Simulation summary

C54 TiGe2, (001) surface plane, 4.4 Å thick film / DFT (LDA) / density of states N(E) averaged over approximately EF ± 0.2 eV: 0.788 states/eV per atom
Ca2PtAu [No. 38], (010) surface plane, 3.9 Å thick film / HSE12s (remark: doubtful) / density of states N(E) averaged over approximately EF ± 0.2 eV: 0.477 states/eV per atom
ScTe [No. 129], (110) surface plane, 5.6 Å thick film / DFT-HSE06 / density of states N(E) averaged over approximately EF ± 0.2 eV: 0.426 states/eV per atom
CaMg5Ag2 [No. 71], (010) surface plane, 4.3 Å thick film / DFT-PBEsol / density of states N(E) averaged over approximately EF ± 0.2 eV: 0.844 states/eV per atom
Ti2Mo3 [No. 166], (11-20) surface plane, 13.2 Å thick film / DFT (LDA) / density of states N(E) averaged over approximately EF ± 0.2 eV: 1.041 states/eV per atom
AuAg8, (110) film, about 12 Å thick ({100} on the underlying cubic axes), with Cu for the outermost Ag / DFT-r2SCAN / density of states N(E) averaged over approximately EF ± 0.2 eV: 0.298 states/eV per atom
Mg2Rh2Zn [No. 127], (100) surface plane, 12.9 Å thick film / HSE12s (remark: doubtful) / density of states N(E) averaged over approximately EF ± 0.2 eV: 0.198 states/eV per atom
Nb7S12 [C2/m], sheet, 1 layer / DFT (LDA) / density of states N(E) averaged over approximately EF ± 0.2 eV: 0.567 states/eV per atom
Ba2Ga3Si [P-6m2] / BLYP / density of states N(E) averaged over approximately EF ± 0.2 eV: 0.589 states/eV per atom
CoNi2Si6 [No. 12], (100) surface plane, 3.8 Å thick film / DFT-PBEsol / density of states N(E) averaged over approximately EF ± 0.2 eV: 0.434 states/eV per atom
SrCuGa2Al [I-4m2] / DFT-PBEsol / density of states N(E) averaged over approximately EF ± 0.2 eV: 0.355 states/eV per atom / G_Hill: 39.25 GPa / isotropic Young's modulus in the Voigt–Reuss–Hill (VRH) scheme: 98.81 GPa / elastic stiffness coefficient c11: 125.8 GPa / elastic stiffness coefficient c12: 23.03 GPa / elastic stiffness coefficient c13: 50.77 GPa
FeCo6Ni5 [No. 71], (001) surface plane, 5.2 Å thick film / DFT-r2SCAN / density of states N(E) averaged over approximately EF ± 0.2 eV: 0.871 states/eV per atom / spin polarisation near the Fermi level: -64.78 % / highest spin moment of any atom: 2.979 μB
YAuSi [No. 187] / DFT (LDA) / density of states N(E) averaged over approximately EF ± 0.2 eV: 0.560 states/eV per atom / mean carrier speed at the Fermi energy: 4.860 10⁵ m/s
ScPd4Au5 [No. 2] / N12 / density of states N(E) averaged over approximately EF ± 0.2 eV: 0.318 states/eV per atom
CaRuGa2 [No. 166], (11-20) surface plane, 6.3 Å thick film / DFT-PBEsol / density of states N(E) averaged over approximately EF ± 0.2 eV: 0.795 states/eV per atom
V5W4Cr [No. 123], (110) surface plane, 8.5 Å thick film / r²SCAN+rVV10 / density of states N(E) averaged over approximately EF ± 0.2 eV: 0.882 states/eV per atom